Pt₂In₃Sn [#160]; PET-OMAD-S (machine-learned potential); elastic constant C44 26.53 GPa
GaP (gallium(III) phosphide) [#166], (0001) face, 18.9 Å film; r²SCAN+D3(BJ); work function 4.78 eV; vs experiment: GaP (F-43m): work function = 4.8 eV